- ZrN (Fm-3m, no. 225), S randomly substituted for N, 2.9 per 100 lattice sites, or 6% of the N sites: PBEsol typical d_NN(S–S) 4.94 Å, typical d_NN(S→N) 3.21 Å, typical d_NN(S→Zr) 2.46 Å, typical d_NN(N–N) 3.20 Å, typical d_NN(N→Zr) 2.28 Å, typical d_NN(Zr–Zr) 3.13 Å